Simulation summary

hexagonal Ru (P6_3/mmc), atomic iodine adsorbed on the (0001) surface, non-reconstructed (01-19) stepped surface, terraces of average width 10.5 Å bounded alternately by A and B steps, for the densely packed B step with triangular microfacets, I line density 1/(8.1 Å) along the step by RPBE on rescaled PBEsol geometries (remark: the same calculation in r2SCAN+rVV10 missed its lab check) -> step binding energy (most stable step site vs. most stable terrace site, positive if the step is favored) 0.20 eV, shift in step-edge energy per unit length for terrace-to-step transfer of iodine -24 meV/Å, log10 of the step-to-terrace site occupancy ratio (most stable site of each, dilute Boltzmann estimate at 25 °C) 3.3, log10 of the step-to-terrace site occupancy ratio (most stable site of each, dilute Boltzmann estimate at 200 °C) 2.1, log10 of the step-to-terrace site occupancy ratio (most stable site of each, dilute Boltzmann estimate at 400 °C) 1.5
amorphous SiOCN containing 11 atomic percent hydrogen (modeled as Si40O40N18C10H14), reaction Si-C + HCl → Si-Cl + H-C of one molecule with one Si-C bond, on average for 3 bonds taken as representative by r2SCAN on r2SCAN+rVV10 geometries (remark: the same calculation in r2SCAN+rVV10 missed its lab check on reaction energies; the glass is a bond-switching model; many such bonds gave no path) -> ΔE_rxn (vs. free molecule + empty glass, negative = favourable) 0.08 eV
TS of the protolysis GeH2(OCH3)2(g) + CH3OH(g) → GeH(OCH3)3(g) + H2(g), on the singlet surface by ωB97X-D3(BJ) -> bond-breaking Ge···H distance 1.93 Å, MBO of the breaking Ge–H bond 0.46, bond-breaking H···O distance 1.15 Å, MBO of the breaking H–O bond 0.50, Ge···O separation in the nascent bond 1.97 Å, MBO of the forming Ge–O bond 0.56
diamond-cubic Ge (Fd-3m), substitutional aluminum dopant adjacent to a substitutional sulfur dopant (Al_Ge–S_Ge), at the measured lattice, charge 0, spin 1/2, about C3v symmetry, nucleus: Ge with 4 Ge at 2.45 Å, 3.92 Å from the atom with the most spin, mean of 6 alike by DFT-HSE06 (remark: the cell is far too small for this state; sensitive to the k-mesh; rough, as it's sensitive to the k-mesh; the isotropic part lacks core polarization) -> principal HFCC A(⁷³Ge), smallest in magnitude -18.3 MHz, ⁷³Ge A-tensor principal component (second largest in magnitude) -18.8 MHz, ⁷³Ge A-tensor eigenvalue of largest magnitude -20.1 MHz
NiCl2(10-14) plus one NiCl2 unit, reaction Ni(Me2amd)* + Cl* + H(Me2amd)(g) → Ni(Me2amd)2* + HCl(g) (Me2amd = N,N'-dimethylacetamidinate) at the added Ni atom (originally bonded to 4 Cl), in-plane supercell area: 1.44 nm2 by rev-vdW-DF2//r2SCAN+rVV10 (remark: not checked against measurements; another spin state is close in energy; its electronic state is in doubt) -> ligand uptake energy (negative = exothermic) -0.72 eV
O vacancy with added 2 H near the interface of La-doped HfO2/SiO2 on Si(001), 0.2 Å into amorphous HfO2 from interface 2, the first SiO2/HfO2 interface by DFT-HSE06 (remark: one site in one model; one charge is only metastable; this method missed its lab check) -> thermodynamic transition level ε(+2/+1) relative to the Si valence band maximum 2.15 eV, thermodynamic transition level ε(+1/0) relative to the Si valence band maximum -0.22 eV
cation-codoped polar orthorhombic ZrO2 containing Si (3.12% of cation sites) and Sn (3.12% of cation sites), no applied stress, one quasirandom Zr30SiSnO64 supercell, single-domain homogeneous reversal by way of the T phase (P4_2/nmc) by DFT-PBEsol (remark: not checked against measurements) -> polarization reversal barrier 12.7 meV per formula unit, E_reversed − E_initial (dopants fixed in place) 8.4 meV per formula unit, half the switched polarization along c 43.7 μC/cm2
H/Si(110) at a coverage of one H on every top-layer Si atom, etch step (*Si)(*SiH)2SiH + Br(g) → (*Si)(*SiH)2Si• + HBr(g) (Br• taking H), lateral cell size: 1.25 nm² by r2SCAN+rVV10 (remark: not checked against measurements; without the halogen atom's spin-orbit coupling) -> energy of the separated products relative to the separated reactants -0.52 eV, energy of the adsorbed products relative to the separated reactants -0.83 eV
indium gallium oxide (amorphous, 2 In per 1 Ga), In atom (bonded to 6 O; 2.77 Å from the defect) at interstitial H (charge +1; as a hydroxyl; nearest metals In at 2.5 Å, In at 2.6 Å, In at 2.8 Å, Ga at 2.8 Å and In at 3.1 Å) by DFT-r2SCAN (remark: such values missed their lab check, which had only other elements; a learned potential made the glass) -> C_Q (e²qQ/h) of ¹¹⁵In 35 MHz, quadrupolar asymmetry 0.56
(001) facet of SnF4, reaction Sn(Me2amd)3* + F* → Sn vacancy + SnF(Me2amd)3(g) (Me2amd = N,N'-dimethylacetamidinate) at a top Sn atom (originally bonded to 6 F), in-plane supercell area: 1.65 nm2 by r2SCAN+rVV10 (remark: not checked against measurements; a state may be metastable) -> energy to desorb the etch product 5.08 eV
amorphous In-Ga oxide (In:Ga = 1:2), O atom (bonded to 2 Ga; 1.63 Å from the defect) at interstitial H (charge +1; as a hydroxyl; nearest metals Ga at 2.2 Å, Ga at 2.4 Å, Ga at 2.7 Å, Ga at 2.7 Å and Ga at 2.8 Å) by HSE06 on r2SCAN geometries (remark: such values missed their lab check; a learned potential made the glass; includes a lasting rearrangement of the glass) -> oxygen-17 quadrupolar coupling C_Q -5.63 MHz
gallium zinc oxide (amorphous, 1 Ga per 2 Zn), Ga atom (with a share of the trapped electrons; neighbours O at 1.90, 1.93, 2.16 and 2.19 Å; nearest metal Zn at 2.78 Å; 1.78 Å from the defect) at an O vacancy with one H 2.4 Å away (charge -1; as H on metal; the missing O was bonded to 1 Ga and 3 Zn; the metals nearest to the vacant site are Zn at 1.6 Å, Ga at 1.8 Å, Zn at 2.0 Å, Zn at 2.5 Å and Zn at 3.5 Å) by LAK on r2SCAN geometries (remark: such values missed their lab check; a learned potential made the glass; metals trap two of the electrons, and in HSE06 such forms are almost never as stable as charge +1) -> nuclear quadrupole coupling constant C_Q of ⁷¹Ga 17.5 MHz, quadrupolar asymmetry 0.76
bilayer of GaSe-type Ga2SSe (Se-Ga-Ga-S from the bottom) on GaS in AbbA CbbC stacking, site order bottom to top, uppercase = anion, coherently strained layers by HSE06-D3(BJ) on r2SCAN+rVV10 geometries (remark: not checked against measurements; sensitive to the layer spacing, which this method didn't relax) -> energy referenced to the AbbA BaaB stacking configuration 1.05 meV per unit cell
cubic GaN (F-43m), under [110] uniaxial tensile stress by DFT-r2SCAN -> Ga-N bond length (most elongated bond of this type) under a tensile strain of 0% 1.950 Å, Ga-N bond length (most elongated bond of this type) under a tensile strain of 1% 1.956 Å, Ga-N bond length (most elongated bond of this type) under a tensile strain of 2.5% 1.966 Å, Ga-N bond length (most elongated bond of this type) under a tensile strain of 5% 1.982 Å, Ga-N bond length (most elongated bond of this type) under a tensile strain of 7.5% 2.000 Å, Ga-N bond length (most elongated bond of this type) under a tensile strain of 10% 2.020 Å
hexagonal Pd2Si (P-62m), rhenium interstitial (Re_i) by DFT-r2SCAN (remark: not checked against measurements; it pushes an atom of Pd off its site) -> solution energy of Re relative to bulk Re 2.40 eV
CaF2 bulk phase (Fm-3m), etch reaction CaF2(s) + HNMe2(g) → CaF(NMe2)(g) + HF(g) by RPBE//r2SCAN+rVV10 (remark: only r2SCAN+rVV10 has a lab check's verdict) -> ΔE_overall per atom removed 4.86 eV
hexagonal Al3Ir (P6_3/mmc), Na3As structure, sheared on the (11-20) plane in the [1-100] direction, all other stresses zero by DFT-r2SCAN -> minimum acoustic wave modulus ρv_min² (18.7% shear strain) 15.6 GPa
gallium zinc oxide (amorphous, 5 Ga per 1 Zn), Ga atom (bonded to 6 O; 3.92 Å from the defect) at interstitial H (charge +1; as a hydroxyl; nearest metals Ga at 2.3 Å, Ga at 2.8 Å, Ga at 2.9 Å, Zn at 2.9 Å and Ga at 3.1 Å) by DFT-r2SCAN (remark: such values missed their lab check; a learned potential made the glass) -> nuclear quadrupole coupling constant C_Q of ⁷¹Ga 4.9 MHz, quadrupolar asymmetry 0.53
baddeleyite-type HfO2, magnesium-on-hafnium substitution adjacent to a titanium-on-hafnium substitution (Mg_Hf–Ti_Hf), charge -1, spin 1/2, about C1 symmetry, nucleus: O with 1 Mg at 2.16 Å and 2 Hf at 2.17 to 2.23 Å, with the most spin by PBEsol on HSE06 geometries (remark: this charge is never the stable one) -> isotropic ¹⁷O hyperfine constant A_iso -22.1 MHz, electron–nuclear dipolar coupling constant T for ¹⁷O (A∥ = A_iso + 2T) -86.6 MHz, ¹⁷O quadrupole coupling constant -9.42 MHz, integrated spin magnetization in the atom's Voronoi volume 0.592 electrons
4H-SiC (P6_3mc), gallium-on-silicon substitution adjacent to a scandium-on-silicon substitution (Ga_Si–Sc_Si), ground-state structure at each charge state q by DFT-HSE06 (remark: the pair may not be bound; its two charges lie on unlike sites or axes; not checked against measurements) -> defect level E(-1/-2) − Ev, hydrostatic strain with ΔV/V₀ = -1.5% 1.268 eV, defect level E(-1/-2) − Ev, hydrostatic strain with ΔV/V₀ = +1.5% 1.217 eV, CTL (-1/-2) referenced to the valence band edge, -2% in-plane biaxial strain on (001) 1.195 eV, CTL (-1/-2) referenced to the valence band edge, +2% in-plane biaxial strain on (001) 1.123 eV, defect level E(-1/-2) − Ev in the most stable orientation, uniaxially stressed along [100] to -1% strain 1.185 eV, defect level E(-1/-2) − Ev in the most stable orientation, uniaxially stressed along [100] to +1% strain 1.203 eV
reaction Ti(N(CH3)2)2Cl2* → Ti(N(CH3)2)2Cl* + Cl* on Al-terminated Al3Ti(110) precovered with 2.9 N(CH3)2 per nm², periodic surface cell of 1.4 square nanometres by harmonic transition-state theory on r2SCAN+rVV10//rev-vdW-DF2 (remark: the same calculation in rev-vdW-DF2 missed its lab check on clean surfaces' barriers; the barrier may be too high, as the path starts above the reactants' lowest state; may include the slab's own magnetism; the program warned about an electronic state; the layer rearranges into a higher form than its reference, and a lower one may exist; may be too fast, as any rise to the separated fragments isn't counted) -> log10 of the reactive sticking probability at 300 °C, assuming no blocking by the layer -8.3
reaction Ir(MeCp)(cod)* → Ir(MeCp)* + cod* on Ir(111) precovered with 7.4 O per nm², 1.61 nm² cell, cod: 1,5-cyclooctadiene by harmonic transition-state theory on rev-vdW-DF2 (remark: this method missed its lab check on clean surfaces' barriers; includes a transfer of charge that depends on the cell, and is probably overstated; DFT didn't follow the whole path; may be too fast, as any rise to the separated fragments isn't counted) -> log10(k1/s⁻¹), forward step, T = 200 °C -5.4, log10(k1/s⁻¹), forward step, T = 300 °C -2.0, log10(k1/s⁻¹), forward step, T = 400 °C 0.3
pristine MgO (100) facet, Al atom (bonded to 3 C, and to O of the surface) of intact adsorbed AlEt3, adsorbed at a surface density of 0.71 × 10¹⁴ per cm² by r2SCAN+rVV10 -> distance from Al to its nearest bonded C neighbour 2.00 Å, maximum Al–C bond length 2.03 Å, length of the Al-O bond to the substrate 1.87 Å, vertical distance above the highest heavy atom of the adsorbate-free surface 2.1 Å
alpha-cristobalite SiO2 (101) surface carrying 4.9 × 10¹⁴ single silanols/cm², band of the O-H stretch of weakly hydrogen-bonded OH bonded to Si (the higher in wavenumber of 2 such; 2 modes per cell) at the reacting site before the step O-H* + SiMe3(NC4H8) → O-SiMe2(NC4H8)* + CH4, slab model with a cell area of 1.6 nm² by r2SCAN+rVV10 (remark: such values missed their lab check in r2SCAN+rVV10; rough for a hydrogen-bonded group) -> Morse-corrected vibrational frequency 3582 1/cm